Computed values

## amorphous In46Ga27Zn27 oxide
r²SCAN+rVV10 results
remark: a learned potential made the glass; this method failed its lab check; its conductivities tend to be low
thermal conductivity (Allen-Feldman, 600 K): 0.890 W/mK